{"compound": "Fm-3m Pt(100) on R-3m CdCl2(0001)", "method": "r²SCAN+rVV10 with HSE06 band edges", "remark": "this method failed a lab check: a barrier's change between two metals on one substrate", "n-type Schottky barrier height [eV]": 0.991, "p-type Schottky barrier height [eV]": 3.87}
{"compound": "CrB4(101)/cubic ZnS(110) interface, coincidence cell 2", "method": "r²SCAN+rVV10 with HSE06 band edges", "remark": "this method failed a lab check: a barrier's change between two metals on one substrate", "n-type Schottky barrier height [eV]": 1.22, "p-type Schottky barrier height [eV]": 2.19}
{"compound": "WB2(0001)/cubic ZnS(110) interface", "method": "r²SCAN+rVV10 with HSE06 band edges", "remark": "this method failed a lab check: a barrier's change between two metals on one substrate", "n-type Schottky barrier height [eV]": 0.758, "p-type Schottky barrier height [eV]": 2.65}
{"compound": "NiGe(001)/cubic ZrO2(110) interface", "method": "r²SCAN+rVV10 with HSE06 band edges", "remark": "this method failed a lab check: a barrier's change between two metals on one substrate", "n-type Schottky barrier height [eV]": 1.16, "p-type Schottky barrier height [eV]": 3.84}
{"compound": "Ni2Si(100)/ZnAl2S4(100) interface", "method": "r²SCAN+rVV10 with HSE06 band edges", "remark": "this method failed a lab check: a barrier's change between two metals on one substrate", "n-type Schottky barrier height [eV]": 1.38, "p-type Schottky barrier height [eV]": 2.03}
{"compound": "P63/mmc NiSb(0001) on F-43m ZnS(111)B, fit 4", "method": "r²SCAN+rVV10 with HSE06 band edges", "remark": "this method failed a lab check: a barrier's change between two metals on one substrate", "n-type Schottky barrier height [eV]": 1.06, "p-type Schottky barrier height [eV]": 2.34}
{"compound": "Ga2AsSb(001) covered by RuO2", "method": "r²SCAN with HSE06 band edges", "remark": "this method failed a lab check: a barrier's change between two contacts on one III–V crystal; this method failed a lab check: a barrier's change between two nitrides or other such compounds on Si or Ge", "n-type Schottky barrier height [eV]": 0.285, "p-type Schottky barrier height [eV]": 0.126}
{"compound": "Ac(110)/SrF2(110) interface, coincidence cell 2", "method": "r²SCAN+rVV10 with HSE06 band edges", "remark": "this method failed a lab check: a barrier's change between two metals on one substrate", "n-type Schottky barrier height [eV]": 1.31, "p-type Schottky barrier height [eV]": 7.76}
{"compound": "GaP(110) covered by NiGe", "method": "r²SCAN with HSE06 band edges", "remark": "this method failed a lab check: a barrier's change between two contacts on one III–V crystal; this method failed a lab check: a barrier's change between two nitrides or other such compounds on Si or Ge", "n-type Schottky barrier height [eV]": 1.31, "p-type Schottky barrier height [eV]": 0.920}
{"compound": "Rh(111)/1L MoS2 junction", "method": "r²SCAN+rVV10 with HSE06 band edges", "remark": "this method failed a lab check: a barrier's change between two contacts, against spectra", "n-type Schottky barrier height [eV]": 0.869, "p-type Schottky barrier height [eV]": 1.21}
{"compound": "InP(110) covered by PtSi", "method": "r²SCAN with HSE06 band edges", "remark": "this method failed a lab check: a barrier's change between two contacts on one III–V crystal; this method failed a lab check: a barrier's change between two nitrides or other such compounds on Si or Ge", "n-type Schottky barrier height [eV]": 0.351, "p-type Schottky barrier height [eV]": 0.985}
{"compound": "α-W(110)/Ca2Al2O5(010) interface", "method": "r²SCAN+rVV10 with HSE06 band edges", "remark": "this method failed a lab check: a barrier's change between two metals on one substrate", "n-type Schottky barrier height [eV]": 1.53, "p-type Schottky barrier height [eV]": 3.76}
{"compound": "I41/amd MoB(001) on P-4m2 AlInP2(100) [zincblende (110)]", "method": "r²SCAN+rVV10 with HSE06 band edges", "remark": "this method failed a lab check: a barrier's change between two metals on one substrate", "n-type Schottky barrier height [eV]": 0.838, "p-type Schottky barrier height [eV]": 1.35}
{"compound": "TbMg(100)/t-ZrO2(100) interface", "method": "r²SCAN+rVV10 with HSE06 band edges", "remark": "this method failed a lab check: a barrier's change between two metals on one substrate; 4f levels left out", "n-type Schottky barrier height [eV]": 0.883, "p-type Schottky barrier height [eV]": 4.81}
{"compound": "Ga(010)/1L PtSe2 junction", "method": "r²SCAN+rVV10 with HSE06 band edges", "remark": "this method failed a lab check: a barrier's change between two contacts, against spectra", "n-type Schottky barrier height [eV]": 0.881, "p-type Schottky barrier height [eV]": 0.861}
{"compound": "R-3m MoB2(10-14) on Fm-3m CaS(100)", "method": "r²SCAN+rVV10 with HSE06 band edges", "remark": "this method failed a lab check: a barrier's change between two metals on one substrate", "n-type Schottky barrier height [eV]": 1.23, "p-type Schottky barrier height [eV]": 2.17}
{"compound": "BAs(110) covered by Na", "method": "r²SCAN with HSE06 band edges", "remark": "this method failed a lab check: a barrier's change between two contacts on one III–V crystal; this method failed a lab check: a barrier's change between two nitrides or other such compounds on Si or Ge", "n-type Schottky barrier height [eV]": 1.29, "p-type Schottky barrier height [eV]": 0.475}
{"compound": "Si(110) covered by Ir2Si", "method": "r²SCAN with HSE06 band edges", "n-type Schottky barrier height [eV]": 0.679, "p-type Schottky barrier height [eV]": 0.440}
{"compound": "ThP(100)/BaWO4(001) interface", "method": "r²SCAN+rVV10 with HSE06 band edges", "remark": "this method failed a lab check: a barrier's change between two metals on one substrate", "n-type Schottky barrier height [eV]": 0.984, "p-type Schottky barrier height [eV]": 5.23}
{"compound": "TiAl(110)/ZnSe(100) interface", "method": "r²SCAN+rVV10 with HSE06 band edges", "remark": "this method failed a lab check: a barrier's change between two metals on one substrate", "n-type Schottky barrier height [eV]": 0.972, "p-type Schottky barrier height [eV]": 1.37}
{"compound": "LuMg(100)/CaS(100) interface", "method": "r²SCAN+rVV10 with HSE06 band edges", "remark": "this method failed a lab check: a barrier's change between two metals on one substrate", "n-type Schottky barrier height [eV]": 0.299, "p-type Schottky barrier height [eV]": 3.10}
{"compound": "HoRh(100)/SrTe(100) interface", "method": "r²SCAN+rVV10 with HSE06 band edges", "remark": "this method failed a lab check: a barrier's change between two metals on one substrate; 4f levels left out", "n-type Schottky barrier height [eV]": 0.339, "p-type Schottky barrier height [eV]": 1.86}
{"compound": "Mo2N(001)/SnF4(001) interface", "method": "r²SCAN+rVV10 with HSE06 band edges", "remark": "this method failed a lab check: a barrier's change between two metals on one substrate", "n-type Schottky barrier height [eV]": -0.0297, "p-type Schottky barrier height [eV]": 5.57}
{"compound": "ZrN(100)/1L WSSe (Se side down) junction", "method": "r²SCAN+rVV10 with HSE06 band edges", "remark": "this method failed a lab check: a barrier's change between two contacts, against spectra", "n-type Schottky barrier height [eV]": 0.288, "p-type Schottky barrier height [eV]": 1.64}
{"compound": "monolayer MoS2 on Al(100)", "method": "r²SCAN+rVV10 with HSE06 band edges", "remark": "this method failed a lab check: a barrier's change between two contacts, against spectra", "n-type Schottky barrier height [eV]": 0.479, "p-type Schottky barrier height [eV]": 1.60}
{"compound": "Zn(0001)/cubic C(111) interface", "method": "r²SCAN+rVV10 with HSE06 band edges", "remark": "this method failed a lab check: a barrier's change between two metals on one substrate", "n-type Schottky barrier height [eV]": 4.22, "p-type Schottky barrier height [eV]": 1.09, "experiment": "Zn on C (diamond): Schottky barrier for holes = 0.92 eV ((001) face, hydrogen-terminated surface, I-V)"}
{"compound": "AlGaAs2(110) covered by Cr", "method": "r²SCAN with HSE06 band edges", "remark": "this method failed a lab check: a barrier's change between two contacts on one III–V crystal; this method failed a lab check: a barrier's change between two nitrides or other such compounds on Si or Ge", "n-type Schottky barrier height [eV]": 0.547, "p-type Schottky barrier height [eV]": 1.19}
{"compound": "NiSi2(111)/NaH(100) interface", "method": "r²SCAN+rVV10 with HSE06 band edges", "remark": "this method failed a lab check: a barrier's change between two metals on one substrate", "n-type Schottky barrier height [eV]": 1.34, "p-type Schottky barrier height [eV]": 3.55}
{"compound": "hexagonal C(0001)/tetragonal GeO2(100) interface", "method": "r²SCAN+rVV10 with HSE06 band edges", "remark": "this method failed a lab check: a barrier's change between two metals on one substrate", "n-type Schottky barrier height [eV]": -0.00130, "p-type Schottky barrier height [eV]": 3.75}
{"compound": "Fm-3m Au(111) on Pmc21 AlGaN2(100) [wurtzite (11-20)], fit 3", "method": "r²SCAN+rVV10 with HSE06 band edges", "remark": "this method failed a lab check: a barrier's change between two metals on one substrate", "n-type Schottky barrier height [eV]": 2.17, "p-type Schottky barrier height [eV]": 2.22}
{"compound": "Ag(100)/MgS(100) interface", "method": "r²SCAN+rVV10 with HSE06 band edges", "remark": "this method failed a lab check: a barrier's change between two metals on one substrate", "n-type Schottky barrier height [eV]": 1.47, "p-type Schottky barrier height [eV]": 2.37}
{"compound": "β-MoTe2(001)/SnSe(100) (Pnma) interface", "method": "r²SCAN+rVV10 with HSE06 band edges", "remark": "this method failed a lab check: a barrier's change between two metals on one substrate", "n-type Schottky barrier height [eV]": 0.890, "p-type Schottky barrier height [eV]": 0.0926}